Calculated properties

Formula & Symmetry & Theory & Real part of the relative permittivity at 633 nm & ε″(633 nm) \\
\hline
AuSn5 & Cmmm, #65 & DFT (r2SCAN) & -33 & 25 \\
Ru5Rh4 & I4/mmm, #139 & DFT (r2SCAN) & -33 & 42 \\
Zr3Rh9Sn3Si2 & P-62m & DFT (r2SCAN) & 4.3 & 19 \\
ScPdSn & P-62m, #189 & DFT (r2SCAN) & 3.0 & 17 \\
Nb2BN & Cmcm, #63 & DFT (r2SCAN) & 4.9 & 18 \\
PtGaO4 & I41md, #109 & DFT (r2SCAN) & 3.4 & 1.9 \\
Y2Pd3CuAl4 & P-4m2, #115 & DFT (r2SCAN) & -12 & 8.5 \\
Ba2SrPt4Sb3 & P-4m2, #115 & r²SCAN+rVV10 & 1.3 & 13 \\